Calculated properties

TaAs (I4<sub>1</sub>md), freestanding [100]-oriented nanowire, 0.62 nm in diameter,, wire stoichiometry Ta<sub>3</sub>As<sub>3</sub>, 6 atoms in the 1D unit cell by r2SCAN meta-GGA -> mean change in bond length after relaxation, relative to the as-cut structure 0.9 %, maximum transverse internuclear separation d<sub>max</sub> in the wire 3.9 Å